Simulation summary

Crystal  Symmetry  System  Theory  Result
cubic ordered Sc0.25Al0.75N  P-43m  -  SG4  modulus of rigidity (Hill average) 78.06 GPa; polycrystalline Young's modulus (Hill) 205.4 GPa; elastic modulus C11 244.5 GPa; elastic modulus C12 156.0 GPa; elastic modulus C44 114.1 GPa
cubic NaSrGeNbO6  F-43m  -  PBEsol  bulk modulus K 190 GPa
trigonal Pt3V2S4Se6  P3m1  +1.5% biaxial strain in the (0001) plane  HSE06+D3(BJ)  largest local spin magnetic moment μ_spin 1.385 μ_B
cubic HfTi3O  Pm-3m  -  HSE06  V/N 15 Å^3/atom
hexagonal Rh3CaGe2  P6/mmm  -  HISS  elastic modulus C44 93.85 GPa; isotropic Poisson ratio (VRH) 0.269; polycrystalline longitudinal sound velocity 5.816 km/s; speed of sound (shear waves, polycrystal) 3.268 km/s; Debye temperature derived from elastic moduli 422.4 K
SnGe  C2/m  +1.6% biaxial strain in the (001) plane, other dimensions held  EV93  DOS within ~0.2 eV of E_F 0.016 states/eV per atom
monoclinic WCrZr2N4  C2/m  -  SevenNet-l3i5 (machine-learned potential)  lowest optical-branch frequency at the BZ center (negative for an imaginary mode) 29.78 cm-1
monoclinic HgSn2CdSe4  P2/m  on the lattice of MgSn2HgSe4  HSE06  DOS within ~0.2 eV of E_F 0.169 states/eV per atom
CaYZn2Ga2  P-3m1  +2% biaxial strain in the (0001) plane, other dimensions held  LDA  DOS within ~0.2 eV of E_F 0.415 states/eV per atom
laitakarite (Bi4Se3)  -  -1.2% uniaxial strain along [0001]  GFN1-xTB (tight binding)  total energy per atom referenced to zero strain 0.438 meV atom⁻¹; axial stress under uniaxial loading (tensile positive) -0.426 GPa
orthorhombic Cu2Co5  Immm  -  PET-OMat-S (machine-learned potential)  lowest optical-branch frequency at the BZ center (negative for an imaginary mode) 77.46 cm-1
trigonal In2Au3PdCa2  P3m1  +1% biaxial strain in the (0001) plane  r2SCAN  V/N 22 Å^3/atom